Compound & Space group & System & Method & Remark & Result \\
\hline
KH3O2 & P21/c & neutral O vacancy (3-fold site), 24-atom cell & hybrid DFT (HSE06) & - & calculated widest gap in the density of states around EF 5.514 eV; calculated gap between the highest occupied and lowest unoccupied levels 5.514 eV \\
Ti2FeIn & No. 2 & - & vdW-DF-C09 & - & electronic density of states near the Fermi level (within about 0.4 eV) 0.827 states/eV per atom \\
Sc3Te4 & No. 12 & (001) face, 18.8 Å film & vdW-DF2 & - & electronic density of states near the Fermi level (within about 0.2 eV) 0.561 states/eV per atom \\
W5As4 & No. 87 & (110) face, 20.3 Å film & r2SCAN+SOC & - & electronic density of states near the Fermi level (within about 0.2 eV) 0.420 states/eV per atom \\
CaPtSi & No. 198 & Sn_{Si} defect, 1 in 16 & hybrid DFT (HSE06) & - & electronic density of states near the Fermi level (within about 0.4 eV) 0.226 states/eV per atom \\
Y4ZnGa3 & No. 44 & (010) face, 6.4 Å film & hybrid DFT (HSE06) & - & WF 3.3 eV \\
Hf3TaS4Se4 & No. 8 & Se_{S}^0 defect (site 2 of 4), 24-atom cell & rVV10 & - & electronic density of states near the Fermi level (within about 0.4 eV) 0.293 states/eV per atom \\
PtAg5 & - & (10-10) surface slab, about 13 Å thick ({11-20} on the underlying hexagonal axes), with Hg for the outermost Ag & HISS & - & calculated band gap Eg 0.0 eV \\
MgCd2HgTe4 & No. 160 & (11-20) face, 11.5 Å film & DFT (r2SCAN) & - & ionization potential (IP) 5.5 eV \\
FeAlGe & No. 131 & Cu_{Fe} defect, 1 in 8 & r2SCAN+rVV10 & - & substitution energy E_sub 0.2 eV \\
In3Ga5As8 & No. 160 & V_{As}^0 defect (site 3 of 8), 48-atom cell, from the pure elements & SG4 & doubtful: it includes the strain energy of another functional's geometry & E_f 3.0 eV \\
RhSb & - & (001) surface slab, about 10 Å thick & HISS & doubtful & electronic density of states near the Fermi level (within about 0.2 eV) 0.271 states/eV per atom \\
In2Si2O7 & Fd-3m & Cu substituting for Si, 1 in 8 & DFT (r2SCAN) & - & calculated widest gap in the density of states around EF 1.306 eV; calculated gap between the highest occupied and lowest unoccupied levels 0.253 eV \\
Rb2SeF4Br2 & No. 139 & V_{Br}^0 defect, 36-atom cell & DFT (r2SCAN) & - & mean outward displacement of first-shell atoms from the defect site -0.169 Å; maximum host-atom displacement 0.169 Å \\
YTaN2 & P63/mmc & - & DFT-PBEsol & - & lattice constant a 3.152 Å; c 10.99 Å \\
Cs2SrCdAs2 & No. 115 & Ge_{As} defect, 1 in 16 & r2SCANh & - & calculated widest gap in the density of states around EF 1.210 eV; calculated gap between the highest occupied and lowest unoccupied levels 1.210 eV; cell spin magnetic moment 1 Bohr magnetons; largest atomic spin magnetic moment 0.504 Bohr magnetons \\
Sc4ZnS2 & No. 11 & N_{S} defect, 1 in 8 & DFT-PBEsol & - & electronic density of states near the Fermi level (within about 0.4 eV) 0.638 states/eV per atom \\
CaZnGa3 & No. 107 & (100) face, 6.2 Å film & hybrid DFT (HSE06) & - & calculated band gap Eg 0.0 eV \\
MoSTe & - & Sb_{Mo} defect (8-fold site) in a sheet, 1 in 12 & hybrid DFT (HSE06) & doubtful & EA 4.7 eV \\
GeSi3C3Sn & No. 38 & As_{C} defect (4-fold site), 1 in 12 & r2SCAN+D3(BJ)-ATM & - & electronic density of states near the Fermi level (within about 0.4 eV) 0.105 states/eV per atom \\
Pb2Sb2O4ICl & No. 38 & - & r2SCAN+rVV10 & - & electron effective mass m* 0.35 m₀ \\
Ga6Al2P3As5 & No. 6 & As_{Al}^0 defect (site 2 of 2), 32-atom cell, from the pure elements & WC & doubtful: it includes the strain energy of another functional's geometry & E_f 2.4 eV \\
SrLaCuSe3 & No. 11 & (010) face, 6.2 Å film & DFT (r2SCAN) & - & ionization potential (IP) 4.3 eV \\
Ni6SnTe2 & No. 107 & (100) face, 5.6 Å film & r2SCAN+SOC & - & electronic density of states near the Fermi level (within about 0.2 eV) 0.817 states/eV per atom \\
InGa5AlSb7 & Cm & neutral Ga vacancy (site 3 of 5), 42-atom cell & DFT-PBEsol & doubtful: the moment doesn't fit the electron count, so bands are partly filled on this k-mesh & cell spin magnetic moment 0.676 Bohr magnetons; largest atomic spin magnetic moment 0.071 Bohr magnetons \\
strontium tin oxide & No. 20 & N_{O} defect (site 1 of 4), 1 in 24 & DFT (r2SCAN) & - & lattice constant a 5.790 Å; lattice constant b 10.05 Å; c 9.790 Å; average distance from the dopant site to its 2 nearest neighbors 2.070 Å; atomic volume change ΔΩ/Ω0 0.659 % \\
Cu7Al & No. 225 & Zn_{Al} defect, 1 in 4 & DFT (r2SCAN) & - & substitution energy E_sub 0.5 eV \\
Li2MnTeO6 & C2 & (100) surface, 7.1 Å film & HISS & doubtful: it includes the strain energy of another functional's geometry & surface energy 1.3 J m-2 \\
NaCu4S4 & P-3m1 & neutral S-on-Cu antisite (3-fold site), 36-atom cell, from the pure elements & DFT-PBEsol & - & E_f 1.9 eV \\
copper zinc tin sulphide & No. 82 & V_{Sn}^0 defect, 32-atom cell, from the pure elements & DFT (LDA) & doubtful: it includes the strain energy of another functional's geometry & E_f 3.7 eV \\
In2B2As3Sb & Cm & - & hybrid DFT (HSE06) & - & electronic density of states near the Fermi level (within about 0.2 eV) 0.063 states/eV per atom \\
Zr3Pd4As4 & No. 121 & - & PET-MAD-S 1.6 (machine-learned potential) & - & formation energy -0.8 eV per atom \\